Calculated properties

A surface N atom (bonded to 2 H and Si, and to Hf of the adsorbate; 0.1 Å above the adsorbate-free surface's top heavy atom) beside reacted HfI4 (split into HfI3 (on N) and I (on Si)) on NH2/NH-terminated a-Si3N4 (4.3 NH2 nm⁻², 4.3 NH nm⁻²) (coverage 0.86 per nm²) was studied in r2SCAN ΔSCF on r2SCAN+rVV10 geometries (remark: its lab check passed, but had no case like this; one small patch, and a learned potential made the glass; the surface is metastable, as it has a lower form; other products may be lower), where its N 1s core-electron binding energy (CEBE) from the adsorbate-free substrate's vacuum level on a scale anchored to one measured line equals 403.12 eV, its EB(N 1s) − EB(substrate N 1s) equals 2.10 eV, its N 1s XPS shift due to initial-state effects, measured from the substrate's own peak equals 1.65 eV and its final-state contribution to the N 1s core-level shift relative to the substrate peak equals 0.45 eV.
Within r2SCAN ΔSCF on r2SCAN+rVV10 geometries, an N atom (in C12H31AlN3; bonded to 2 C and Al) of reacted Al(NEt2)3 (turned into C12H31AlN3 (with H from the slab, on O)) on α-cristobalite SiO2(101) with 4.9 Q³ silanols/nm² (coverage 0.61 per nm²) (remark: its lab check passed, but had no case like this; other products may be lower) is found to have a N 1s core-electron binding energy (CEBE) from the adsorbate-free substrate's vacuum level on a scale anchored to one measured line of 402.84 eV.
A surface N atom (bonded to 5 Ti, and to Ta of the adsorbate; 0.1 Å above the adsorbate-free surface's top heavy atom) beside intact adsorbed TaCl5 on bare TiN(100) (coverage 0.86 per nm²) was studied in r2SCAN ΔSCF on r2SCAN+rVV10 geometries (remark: its lab check passed, but had no case like this), where its N 1s core-electron binding energy (CEBE) from EF on a scale anchored to one measured line equals 397.84 eV, its EB(N 1s) − EB(substrate N 1s) equals 0.62 eV, its N 1s XPS shift due to initial-state effects, measured from the substrate's own peak equals 0.59 eV and its final-state contribution to the N 1s core-level shift relative to the substrate peak equals 0.03 eV.
Within PBEsol ΔSCF on r2SCAN+rVV10 geometries, a surface N atom (bonded to 2 H and Si; level with the surface's top heavy atom; one of 4 alike) of NH2/H-terminated Si(100)-(2×1) (one of each per dimer, all NH2 on the same side of the dimer row) is found to have a N 1s core ionization energy (vacuum-level reference, calibrated using one measured peak) of 402.49 eV.